{"compound": "thermal ALD of ruthenium films on Ru(0001) from [Ru(acac)3] with consecutive NH3 and H2 exposures", "system": "doses: 10 Pa for 2 s then 100 Pa for 10 s then 100 Pa for 10 s, with 5 s purges, acac: acetylacetonate", "method": "a mean-field microkinetic model on r2SCAN+rVV10//rev-vdW-DF2 (worse than guessing on published processes)", "remark": "this model missed its lab check; the model has no sink for the precursor's carbon, so any that stays limits growth", "onset temperature of the ALD window in a scan from 50 to 400 °C [°C]": 300}